Calculated properties

KBa4(BO3)3 in Ama2; DFT (r2SCAN); nearest-neighbour bond length d(B–O) 1.36 Å; nearest-neighbour bond length d(Ba–O) 2.69 Å; nearest-neighbour bond length d(K–O) 2.81 Å
Hf3IrZn2 in P-3m1; DFT (r2SCAN); absorptive part of the interband relative permittivity at 0.5 eV 45; absorptive part of the interband relative permittivity at 0.75 eV 37; absorptive part of the interband relative permittivity at 1 eV 41; absorptive part of the interband relative permittivity at 1.25 eV 32; absorptive part of the interband relative permittivity at 1.5 eV 30; absorptive part of the interband relative permittivity at 2 eV 22
Nb2PdSn in P2_1/m; DFT (r2SCAN); V/N 18 Å³/atom
Fe2TcBr8 in C2/m; r2SCAN+U+rVV10; electron effective mass 12.00 m_e
Fr2SbF8 in C2/m; DFT (r2SCAN); V/N 25 Å³/atom
Y2CoB6 in Pbam; DFT (r2SCAN); average QTAIM charge of Y 1.74 e; average QTAIM charge of Co 0.25 e; average QTAIM charge of B -0.62 e
Fe2Co2Al7 in C2/m; DFT (r2SCAN); C11 262 GPa; C12 94.9 GPa; C13 80.8 GPa; C22 203 GPa; C23 87.5 GPa; C33 250 GPa
La2Au3Ga in Imm2; DFT (r2SCAN); plasma frequency 3.61 eV; Fermi velocity vF (rms) 4.24 ×10⁵ m/s; ρ0λ product 16.7 ×10⁻¹⁶ Ω m²; plasma frequency along the direction where it is lowest 3.44 eV; largest principal plasma frequency 3.89 eV; resistivity–mean free path product along the best axis 14.5 ×10⁻¹⁶ Ω m²
TlClO4 in Pnma; DFT (r2SCAN); nearest-neighbour bond length d(Cl–O) 1.44 Å; nearest-neighbour bond length d(Tl–O) 2.96 Å
Sc2SeS2 in Immm; DFT (r2SCAN); electron effective mass 0.54 m_e
Rh4Pd2Sn2B in I4/mmm; DFT (r2SCAN); formation energy from the elements -0.4 eV/atom
CaSc2Au2 in P4/mbm; DFT (r2SCAN); bare intraband plasma frequency ħω_p 2.86 eV; smallest principal Drude plasma energy ħω_p 2.36 eV; energy of the lowest-lying plasmon 5.59 eV; Q_LSP (−ε′/ε″) at 633 nm 0.64; solar absorptance at zero transmittance 41 %; visible light transmittance of a 10 nm film 41 %